ωB97M-V//ωB97X-D3(BJ) predicts that the gas-phase dissociative ionization e⁻ + GeHEt2 → GeHEt⁺ + C2H5 + 2 e⁻ (remark: not checked against measurements) has a thermochemical threshold at 0 K of 10.06 eV.

r2SCAN-D4//ωB97X-D3(BJ) predicts that the gas-phase dissociative ionization e⁻ + TiOBr2 → TiBr2⁺ + O + 2 e⁻ (remark: not checked against measurements) has a thermochemical threshold at 0 K of 14.63 eV.

B2GP-PLYP-D3(BJ)//ωB97X-D3(BJ) gives the gas-phase dissociative electron attachment e⁻ + Si(NH2)(NMe2)3 → Si(NH2)(NMe2)2⁻ + NMe2 (remark: not checked against measurements) a thermochemical threshold at 0 K of 3.33 eV.

B2GP-PLYP-D3(BJ)//ωB97X-D3(BJ) gives the gas-phase dissociative ionization e⁻ + GeF4(OMe2) → GeF3(OMe2)⁺ + F + 2 e⁻ (remark: not checked against measurements) a thermochemical threshold at 0 K of 12.15 eV.

B2GP-PLYP-D3(BJ)//ωB97X-D3(BJ) gives the process SbH₂(NCO)(g) + e⁻ → SbH(NCO)(g) + H⁺(g) + 2e⁻ (remark: not checked against measurements) a thermochemical threshold at 0 K of 16.19 eV.

B2GP-PLYP-D3(BJ)//ωB97X-D3(BJ) gives the gas-phase dissociative ionization e⁻ + NbCl5(CO) → NbCl4(CO)⁺ + Cl + 2 e⁻ (remark: not checked against measurements) a thermochemical threshold at 0 K of 10.58 eV.

ωB97M-V//ωB97X-D3(BJ) predicts that the gas-phase dissociative ionization e⁻ + SnF4(NCMe) → SnF4 + MeCN⁺ + 2 e⁻ (NCMe: acetonitrile) (remark: not checked against measurements) has a thermochemical threshold at 0 K of 12.63 eV.

r2SCAN-D4//ωB97X-D3(BJ) gives the gas-phase DEA channel Mo(O₂CH) + e⁻ → Mo⁻ + O₂CH (remark: not checked against measurements) a thermochemical threshold at 0 K of 3.08 eV.

CCSD(T)//ωB97X-D3(BJ) gives the gas-phase DEA reaction IrOF₂ + e⁻ → IrOF + F⁻ (remark: not checked against measurements; some of this molecule's thresholds have a large triples correction) a thermochemical threshold at 0 K of -0.36 eV.

CCSD(T)//ωB97X-D3(BJ) gives the gas-phase dissociative electron attachment e⁻ + GeOCl2 → GeOCl⁻ + Cl (remark: not checked against measurements) a thermochemical threshold at 0 K of -0.19 eV.

ωB97M-V//ωB97X-D3(BJ) gives the gas-phase dissociative electron attachment e⁻ + Mo(O)MeCl → MoMeCl⁻ + O (remark: not checked against measurements) a thermochemical threshold at 0 K of 5.07 eV.

CCSD(T)//ωB97X-D3(BJ) gives the gas-phase ion-pair formation e⁻ + SiCpH3 → SiCpH2⁺ + H⁻ + e⁻ (remark: not checked against measurements) a thermochemical threshold at 0 K of 9.34 eV.

r2SCAN-D4//ωB97X-D3(BJ) predicts that the formation of the AlCl⁺/OH⁻ ion pair in electron collisions with free AlCl(OH) molecules (remark: not checked against measurements) has a thermochemical threshold at 0 K of 10.98 eV.

r2SCAN-D4//ωB97X-D3(BJ) predicts that the gas-phase dissociative ionization e⁻ + InMe(iPr) → InMe⁺ + iPr + 2 e⁻ (remark: not checked against measurements) has a thermochemical threshold at 0 K of 7.92 eV.

B2GP-PLYP-D3(BJ)//ωB97X-D3(BJ) gives the dissociative attachment process e + MoO₂Cl → Cl + MoO₂⁻ in the gas phase (remark: not checked against measurements) a thermochemical threshold at 0 K of 2.75 eV.

ωB97M-V//ωB97X-D3(BJ) predicts that the gas-phase dissociative ionization e⁻ + Ta(NtBu)(OH)3 → Ta(OH)3 + NtBu⁺ (rearranged) + 2 e⁻ (remark: not checked against measurements) has a thermochemical threshold at 0 K of 11.75 eV.